Calculated properties

crystal  method  remark  minimum energy thermochemically required for the reaction at 0 K [eV]
ionizing electron–SnH3(NiPr2) collision in the gas phase that yields the SnH3 cation, a neutral NiPr2 fragment and 2 free electrons  ωB97M-V//ωB97X-D3(BJ)  not checked against measurements  10.06
the gas-phase ion-pair formation e⁻ + TaF5(AsH3) → TaF5⁻ + AsH3⁺ + e⁻  ωB97M-V//ωB97X-D3(BJ)  not checked against measurements  8.96
the gas-phase dissociative ionization e⁻ + ZnH(OH) → Zn(OH) + H⁺ + 2 e⁻  PBE0-D3(BJ)//ωB97X-D3(BJ)  not checked against measurements  16.96
gas-phase electron-impact dissociative ionization e + InF(OH) → In(OH)⁺ + F + 2e  CCSD(T)//ωB97X-D3(BJ)  not checked against measurements  11.97
dissociative (e,2e) ionization of gas-phase BF2(NH3) to NH3⁺ and neutral BF2  ωB97M-V//ωB97X-D3(BJ)  not checked against measurements  10.86
F⁻ production by DEA to gas-phase CoHF with CoH as the neutral fragment  CCSD(T)//ωB97X-D3(BJ)  not checked against measurements; spin-contaminated  1.84
gas-phase dissociative electron attachment e⁻ + InMe(AsH3) → In(AsH3) + CH3⁻  B2GP-PLYP-D3(BJ)//ωB97X-D3(BJ)  not checked against measurements  2.28
gas-phase dissociative electron attachment e⁻ + Hf(EtCp)(NMe2) → Hf(NMe2) + EtCp⁻  r2SCAN-D4//ωB97X-D3(BJ)  not checked against measurements  2.52